Computed values

## trigonal BaZn$_{2}$F$_{6}$ (P$\bar{3}$1m)
r2SCAN results
shear modulus: 22 GPa
Young's modulus: 59 GPa